HSE06 hybrid DFT run on dangling bond on an N atom bonded to two Si atoms close to the interface of nitrided SiO₂ with Si(001), 2.0 Å into the amorphous SiO2 from interface 2 (remark: one site in one model; one charge is only metastable; this method missed its lab check) finished: ε(0/-1) − E_VBM, Si = -0.24 eV, E_CBM(Si) − ε(0/-1) = 1.36 eV, (0/-1) charge transition level above the a-SiO₂ VBM = 3.54 eV, (0/-1) charge transition level below the CBM of amorphous SiO₂ = 3.93 eV